r2SCAN predicts that ZnCdS2 (space group P4/mmm) (1 + 1 superlattice) has a volume per atom of 18.5 Å³ per atom. HSE06@PBE predicts that K2ZnCdF6 (space group P4/mmm) (1 + 1 superlattice) has a computed Eg of 4.97 eV.